Computed values

Task: estimate the r²SCAN+rVV10 result for Sc8Co2Ru (C2/m).
Answer: formation enthalpy -0.2 eV per atom

Task: estimate the r²SCAN result for the Ti5N4 (10-13) surface (P-3m1).
Answer: work function Φ 3.2 eV